[BEEF-vdW] tetragonal UNI (P4/nmm, no. 129) (remark: doubtful): average DOS within approximately ±0.2 eV of the Fermi level = 1.312 states/eV per atom, electron spin polarization in an energy window around EF = 100 %
[r²SCAN] Sr2RhCoSi2 (P-4m2), neutral Sr vacancy, 24-atom cell: average DOS within approximately ±0.4 eV of the Fermi level = 0.530 states/eV per atom
[PBEsol] tetragonal Ti₂NbPd (P4/mmm, no. 123), point defect V_Nb×, calculated in a cell of 32 atoms: average DOS within approximately ±0.4 eV of the Fermi level = 1.071 states/eV per atom
[PBEsol] Nb2MnSi2 (P4/mbm) (remark: not the ground state): average DOS within approximately ±0.2 eV of the Fermi level = 0.558 states/eV per atom, electron spin polarization in an energy window around EF = -27.74 %, arithmetic mean of the Voigt and Reuss shear moduli = 117.2 GPa, Hill-averaged Young's modulus = 291.9 GPa, elastic stiffness coefficient c11 = 309.7 GPa, elastic stiffness coefficient c12 = 88.45 GPa
[HSE06] orthorhombic ZrAuZn₂ (Cmcm, no. 63): volume = 17.2 Å3/atom
[PBEsol] tetragonal CsK₂OsO₄ (I4̄m2, no. 119), point defect Re_Os, site fraction 1/4: largest atomic spin magnetic moment = 0.425 Bohr magnetons
[HSE06] MnFe4Al3 (P4/mmm), (110) surface, 7.9 Å film (remark: doubtful): electron work function = 4.58 eV
[PBEsol] Co2Ni3Cu2 (I4mm) (remark: without LO-TO splitting): top zone-centre optical mode = 292 1/cm